crystal & space group & case & theory & remark & result \\
\hline
β-GaS & P63/mmc & Pb substituting for S, 1 in 16 & r²SCAN & doubtful: the moment doesn't fit the electron count, so bands are partly filled on this k-mesh & total spin moment per cell 0.625 Bohr magnetons; largest local magnetic moment (spin contribution) 0.218 Bohr magnetons \\
VPtSe₄ & - & P on the Se site (P_Se) (site 3 of 4) in a sheet, 6.25% P & r²SCAN & - & total spin moment per cell 3 Bohr magnetons; largest local magnetic moment (spin contribution) 1.225 Bohr magnetons \\
SnCr₂Te₄ & I4₁/amd, No. 141 & neutral antisite Te on the Cr sublattice (Te_Cr), 28-atom cell & AM05 & - & total spin moment per cell 22 Bohr magnetons; largest local magnetic moment (spin contribution) 3.343 Bohr magnetons \\
CrPt₆Cu & Fm-3m, No. 225 & neutral antisite Cr on the Cu sublattice (Cr_Cu), 32-atom cell & LDA & doubtful & total spin moment per cell 11.81 Bohr magnetons \\
Y3Sc2In2N7 & Imm2 & neutral Y vacancy (site 3 of 3), 28-atom cell & PBEsol+SOC & - & total spin moment per cell 1.043 Bohr magnetons; largest local magnetic moment (spin contribution) 0.148 Bohr magnetons; highest atom-resolved orbital moment mL in absolute value 0.001 Bohr magnetons \\
Ba3SeO6 & R-3 & neutral Ba vacancy (9-fold site), 30-atom cell & r²SCAN & - & total spin moment per cell 1.998 Bohr magnetons; largest local magnetic moment (spin contribution) 0.270 Bohr magnetons \\
Dion–Jacobson layered perovskite CsSr₂Nb₃O₁₀ & - & Mo on the Nb site (Mo_Nb) (6-fold site), 1 in 6 & HSE06 & doubtful & total spin moment per cell 0.500 Bohr magnetons; largest local magnetic moment (spin contribution) 0.332 Bohr magnetons \\
Na₂SrO₂ & P-3m1, No. 164 & neutral Na vacancy defect (Vac_Na), 45-atom cell & optPBE-vdW & - & total spin moment per cell 0.998 Bohr magnetons; largest local magnetic moment (spin contribution) 0.090 Bohr magnetons \\
BaRhBiO₆ & P312, No. 149 & neutral interstitial Rh (Rhᵢ), 27-atom cell & r²SCAN & - & total spin moment per cell 3 Bohr magnetons; largest local magnetic moment (spin contribution) 0.549 Bohr magnetons \\
Fr₄TlF₅ & I4, No. 79 & neutral F vacancy defect (Vac_F) (5-fold site), 40-atom cell & GGA-PBEsol & - & total spin moment per cell 1 Bohr magnetons; largest local magnetic moment (spin contribution) 0.175 Bohr magnetons \\
Na₂AcBiSe₄ & P2/m, No. 10 & neutral antisite Na on the Bi sublattice (Na_Bi), 32-atom cell & r²SCAN+D3(BJ)-ATM & doubtful & total spin moment per cell 0.000 Bohr magnetons \\
Sr₂CoReO₆ & P2₁/c, No. 14 & neutral O vacancy defect (Vac_O) (site 2 of 3), 40-atom cell & WC & not the ground state; doubtful: the moment doesn't fit the electron count, so bands are partly filled on this k-mesh & total spin moment per cell 7.543 Bohr magnetons; largest local magnetic moment (spin contribution) 2.335 Bohr magnetons \\
wurtzite ZnSe & P6₃mc, No. 186 & Ta on the Zn site (Ta_Zn), 4.17% Ta & LDA & doubtful: the moment doesn't fit the electron count, so bands are partly filled on this k-mesh & total spin moment per cell 1.251 Bohr magnetons; largest local magnetic moment (spin contribution) 0.969 Bohr magnetons \\
Rb2ScAgF6 & R-3 & Cd substituting for Sc, 1 in 4 & r²SCAN & - & total spin moment per cell 1 Bohr magnetons; largest local magnetic moment (spin contribution) 0.220 Bohr magnetons \\
InVO₄-I & - & Te on the In site (Te_In) (site 1 of 2), 12.5% Te & r²SCAN & - & total spin moment per cell 1 Bohr magnetons; largest local magnetic moment (spin contribution) 0.140 Bohr magnetons \\
rhombohedral GeTe & - & Fe on the Ge site (Fe_Ge), 12.5% Fe & GGA-PBEsol & - & total spin moment per cell 3.937 Bohr magnetons; largest local magnetic moment (spin contribution) 3.086 Bohr magnetons \\
Cd₄OF₆ & P4₂/nmc, No. 137 & S on the F site (S_F) (site 1 of 2), 1 in 24 & r²SCAN+rVV10 & - & total spin moment per cell 1 Bohr magnetons; largest local magnetic moment (spin contribution) 0.528 Bohr magnetons \\
Ga2Te5 & I4/m & Cr substituting for Ga, 1 in 8 & GGA-PBEsol & - & total spin moment per cell 3 Bohr magnetons; largest local magnetic moment (spin contribution) 3.100 Bohr magnetons \\
Cs₂ZrSe₃ & Cmcm, No. 63 & Nb on the Zr site (Nb_Zr), 1 in 4 & TM & - & total spin moment per cell 1 Bohr magnetons; largest local magnetic moment (spin contribution) 0.635 Bohr magnetons \\
FrTl₃I₄ & Cmmm, No. 65 & Cd on the Tl site (Cd_Tl) (site 1 of 2), 1 in 12 & r²SCAN+rVV10 & - & total spin moment per cell 1 Bohr magnetons; largest local magnetic moment (spin contribution) 0.517 Bohr magnetons \\
Na2Ti6O13 & C2/m & neutral O vacancy (site 1 of 7), 42-atom cell & r²SCAN+D3(BJ)-ATM & - & total spin moment per cell 2 Bohr magnetons; largest local magnetic moment (spin contribution) 0.469 Bohr magnetons \\
delafossite CuAlO2 & R-3m & Se substituting for Al, 1 in 7 & r²SCAN & - & total spin moment per cell 1 Bohr magnetons; largest local magnetic moment (spin contribution) 0.361 Bohr magnetons \\
Sn₅Ge₃Si₄ & P3m1, No. 156 & N on the Ge site (N_Ge) (site 1 of 3), 1 in 9 & GGA-PBEsol & doubtful & total spin moment per cell 0.265 Bohr magnetons; largest local magnetic moment (spin contribution) 0.017 Bohr magnetons \\
FeBiO₄ & Cmmm, No. 65 & neutral interstitial O (Oᵢ), 24-atom cell & OFR2 & doubtful: the cells may be in different spin or electronic states, so their differences needn't come from the stated change & total spin moment per cell 14.24 Bohr magnetons \\